Formula & Space group & System & Theory & Result \\
\hline
BaSrF4 & P4/nmm & (100) surface, 6.3 Å film & DFT-PBE & ionization energy 6.09 eV \\
Si₅C₃Ge₂ & C2, monoclinic & - & DFT-PBEsol & arithmetic mean of the Voigt and Reuss shear moduli 106.3 GPa; polycrystalline Young's modulus (Hill) 256.1 GPa; ν (Hill average) 0.204; Vickers hardness (empirical model) 16.06 GPa; longitudinal acoustic velocity (polycrystalline average) 8.627 km s⁻¹ \\